Computed values

Na2AgCuSe2 [P-6m2] by PET-OMat-S (machine-learned potential) → GH 13.95 GPa, VRH-averaged elastic modulus E 36.66 GPa, single-crystal elastic constant C11 90.50 GPa, single-crystal elastic constant C12 53.25 GPa, single-crystal elastic constant C13 16.05 GPa, single-crystal elastic constant C33 25.26 GPa
3C-SiC [F-43m], +1.5% shear strain between [110] and [001] by r²SCAN+D4 → computed Eg^dir 4.952 eV; vs measured: unstrained SiC (cubic, F-43m): smallest direct gap 6.0 eV (300 K)